{"formula": "Mg4PbSiO8", "sg": "F-43m", "case": "+2% biaxial strain in the (111) plane", "xc": "HSE06@PBE", "calculated VBM–CBM gap [eV]": 3.18}
{"formula": "szomolnokite (H2FeSO5)", "sg": "C2/c", "case": "under +0.75% shear between [100] and [010]", "xc": "DFT (r2SCAN)", "remark": "not the ground state", "highest spin magnetic moment among all atomic sites [μB]": 3.678, "energy relative to the unstrained structure [meV/atom]": 0.074, "shear stress τ [GPa]": 0.198}
{"formula": "Pb2YTaF12", "sg": "C222", "xc": "DFT (LDA)", "formation energy per atom [eV/atom]": -3.45}
{"formula": "NaLiMo2O4", "sg": "C2/m", "xc": "DFT-PBEsol", "mean atomic volume [Å^3/atom]": 9.8}